Compound & Symmetry & Case & Functional & Principal ¹³C hyperfine value (smallest in size) [MHz] & Principal ¹³C hyperfine value (middle in size) [MHz] & Principal ¹³C hyperfine value (largest in size) [MHz] & Core-polarization part of the isotropic ¹³C hyperfine coupling [MHz] \\
\hline
C & Fd-3m & Mg on C's site next to N on C's site, charge +1, spin 1, about C3v symmetry, nucleus: C with 4 C at 1.52 to 1.55 Å, 2.31 Å from the atom with the most spin, mean of 3 alike & DFT-HSE06 & 10.0 & 10.1 & 17.6 & -2.40 \\
4H-SiC & - & Rh interstitial (Rhᵢ), 4H polytype, charge 0, spin 1/2, about C1 symmetry, nucleus: C with 4 Si at 1.86 to 1.89 Å, 2.74 Å from the atom with the most spin & DFT-HSE06 & 13.9 & 14.1 & 21.7 & -2.22 \\